{"formula": "B20 manganese silicide", "sg": "P2_13, no. 198", "xc": "r2SCAN+DMFT at 600 K with a fixed double counting", "electrons' thermal conductivity at 600 K by DMFT [W/(m K)]": 8.02}
{"formula": "Fe3Al2Ge", "sg": "P-3m1, no. 164", "case": "double counting: fixed, bands: r2scan, kelvin: 600", "xc": "r2SCAN+DMFT at 600 K with a fixed double counting", "remark": "with mostly assumed scattering", "electrons' thermal conductivity at 600 K by DMFT [W/(m K)]": 41.3}
{"formula": "Mn3FeSi4", "sg": "R3, no. 146", "case": "double counting: fixed, bands: r2scan, kelvin: 600", "xc": "r2SCAN+DMFT at 600 K with a fixed double counting", "electrons' thermal conductivity at 600 K by DMFT [W/(m K)]": 7.19}